Simulation summary

When Si3Ge (P-4m2) with As on 6.25% of the Ge sites (7.5×10²⁰ cm⁻³) (ordered alloy, periodic array of neutral dopants, at the undoped r2SCAN lattice, no spin-orbit coupling) is calculated with HSE06 on r2SCAN geometries (remark: this method missed its lab check), the calculated carrier-induced bandgap shift at matched electron density (undoped host, uniform neutralising background) is -0.038 eV.
We ran r2SCAN on heavily carbon-doped InP (F-43m, 1.2×10²¹ dopant atoms/cm³ on 6.25% of the phosphorus sites) (periodically arranged neutral impurities, cell dimensions from r2SCAN+rVV10 for the undoped crystal, no spin-orbit interaction) (remark: the same calculation in HSE06 missed its lab check) and found that its calculated host band gap change from the same number of free holes alone (jellium countercharge, no dopant atoms) is 0.024 eV, its blue shift of the absorption edge of the undoped host at the same hole concentration in jellium is 0.541 eV, its optical effective mass m*_opt of the dopant-free host with as many holes and a uniform neutralizing background is 0.547 mₑ and its unscreened plasma energy of the pristine host with as many holes and a uniform compensating background charge is 1.76 eV.
We ran TASK on r2SCAN geometries on Te-doped InAs (F-43m, 5.6×10²⁰ cm⁻³, 3.12% of As sites substituted) (periodically arranged neutral impurities, cell dimensions from r2SCAN+rVV10 for the undoped crystal, no spin-orbit interaction) (remark: the same calculation in HSE06 missed its lab check) and found that its calculated carrier-induced bandgap shift at matched electron density (undoped host, uniform neutralising background) is -0.019 eV.
When 3C-SiC (F-43m) containing 1.8×10²¹ cm⁻³ of substitutional N_C (3.7% of the C sublattice) (neutral dopants on a regular lattice, r2SCAN cell of the dopant-free crystal, SOC off) is calculated with LAK on r2SCAN geometries (remark: the same calculation in HSE06 missed its lab check), the calculated carrier-induced bandgap shift at matched electron density (undoped host, uniform neutralising background) is -0.060 eV, the electron optical effective mass (undoped host, same electron concentration, jellium background) is 0.385 mₑ and the intraband plasma frequency of the pure host at equal electron doping with a homogeneous neutralizing background is 2.53 eV.